DFT results

According to r2SCAN, Ca$_6$Ge$_2$O [Fm$\bar{3}$m, no. 225] has a lowest optical phonon frequency at Γ (imaginary shown as negative) of -71.66 1/cm.

According to PBEsol, Ta$_3$Pb [P4/mmm, no. 123] has a lowest optical phonon frequency at Γ (imaginary shown as negative) of 108.9 1/cm.

At the HSE06 level, Hf$_2$ZnN [P6$_3$/mmc, no. 194] shows a lowest optical phonon frequency at Γ (imaginary shown as negative) of 47.84 1/cm.

According to r2SCAN, MgLiCuSnS$_4$ [I$\bar{4}$, no. 82] (+3% biaxial strain in (001), no Poisson relaxation) has a lowest optical phonon frequency at Γ (imaginary shown as negative) of 83.88 1/cm.

According to r2SCAN, RbSbTe2 [R3m] has a lowest optical phonon frequency at Γ (imaginary shown as negative) of 51.40 1/cm, an average lattice thermal conductivity at 300 K of 0.895 W m-1 K-1, a lattice contribution to the thermal conductivity normal to the c axis at 300 K of 0.978 W m-1 K-1, a lattice thermal conductivity parallel to c (300 K) of 0.730 W m-1 K-1 and an isotopically pure lattice thermal conductivity κ$_{pure}$ at 300 K, averaged over x, y and z of 0.897 W m-1 K-1.

According to r2SCAN+rVV10, AlSiTe [R-3m] (+1.5% shear strain between [1-100] and [0001]) has a lowest optical phonon frequency at Γ (imaginary shown as negative) of 45.12 1/cm, an average lattice thermal conductivity at 300 K of 21.16 W m-1 K-1, a lattice contribution to the thermal conductivity normal to the c axis at 300 K of 30.61 W m-1 K-1, a lattice thermal conductivity parallel to c (300 K) of 2.243 W m-1 K-1 and an isotopically pure lattice thermal conductivity κ$_{pure}$ at 300 K, averaged over x, y and z of 23.63 W m-1 K-1.

At the MACE-MPA-0 (machine-learned potential) level, Zr$_2$Ag$_3$ [P4/nmm, no. 129] shows a lowest optical phonon frequency at Γ (imaginary shown as negative) of 51.79 1/cm.

According to PBEsol, YScIn$_2$N$_4$ [P4/mmm, no. 123] (+3.6% biaxial strain parallel to (001)) (remark: doubtful) has a lowest optical phonon frequency at Γ (imaginary shown as negative) of -185.1 1/cm.